Simulation summary

Reacted Hf(NMe2)4 (split into C6H18HfN3 (on Mo and O) and C2H6N (on Mo)) on (110) surface of molybdenum with a 2×1 superstructure of oxygen in threefold hollows at half-monolayer coverage (surface concentration Γ = 0.89 nm⁻²) was studied in r2SCAN on r2SCAN+rVV10 geometries (remark: other products may be lower), where its work function with the adsorbate equals 3.74 eV.